Calculated properties

Li3AsSSe3 in No. 8 by r2SCAN meta-GGA (remark: doubtful: the cell isn't fully relaxed) → mean electron effective mass 0.95 electron masses
NbTa2ZrN4 in No. 99, (110) face, 11.0 Å film by TM → work function 2.75 eV
BiCuSF2 in No. 63, (110) face, 7.3 Å film by AM05 → ionization potential 5.58 eV
BaIn2Ga in Amm2 by r2SCAN meta-GGA → volume 28.7 Å³ per atom
L12 TaCo3 in Pm-3m, Ru substituting for Ta, 1 in 8 by DFT-LDA (remark: doubtful: it includes the strain energy of another functional's geometry) → substitution energy 1.93 eV
BaPd2P4 in I4/mmm by DFT (PBEsol) → volume 19.5 Å³ per atom
Sn3HfS8 in No. 6, neutral vacancy on the tin sublattice (site 1 of 3), 24-atom cell, from the pure elements by HSE06+D3(BJ) (remark: doubtful: it includes the strain energy of another functional's geometry) → formation energy 4.79 eV
GaCu4Pd7 in No. 164, (10-10) face, 11.0 Å film by GAM → work function 4.55 eV
Sc2Te3 in P21/m by DFT (PBEsol) → bulk modulus 35 GPa
rock salt ScN in No. 225, niobium at the scandium position, 1 in 16 by optB88-vdW (remark: doubtful: it includes the strain energy of another functional's geometry) → substitution energy 1.31 eV
Cr3Si-type PtMo3, iron at the platinum position, 1 in 8 by DFT (PBEsol) → substitution energy 0.68 eV
Hf2VPt in P4/mmm, (110) surface, 4.6 Å film by r2SCAN meta-GGA → density of states within about 0.2 eV of the Fermi level 1.115 states/eV per atom